Computed values

## YSc2N3 in I4/mmm, +2.4% biaxial strain in the (001) plane, other dimensions held
BLYP results
computed band gap: 0.25 eV

## Al2 O3 in R3m, rhombohedral
r2SCAN results
remark: doubtful: it includes the strain energy of another functional's geometry
formation energy: -3.26 eV per atom
experiment: Al2 O3 (rhombohedral, R-3c): formation enthalpy -1675.7 kJ/mol (298 K)